Computed values

DFT-HSE06 gives orthorhombic Zr2PtSi2 (Immm, orthorhombic) (remark: doubtful: it includes the strain energy of another functional's geometry) a formation energy of -1.17 eV/atom. AM05 predicts that rhombohedral In3Ga2As2Bi3 (R3m, rhombohedral) (remark: doubtful: it includes the strain energy of another functional's geometry) has a formation energy of -0.04 eV/atom. rVV10 gives rhombohedral InGeTe3 (R-3, rhombohedral) a formation energy of -0.16 eV/atom. MACE-MPA-0 (machine-learned potential) gives tetragonal Pt3ZnGa2 (P4/mmm, tetragonal) a formation energy of -0.54 eV/atom.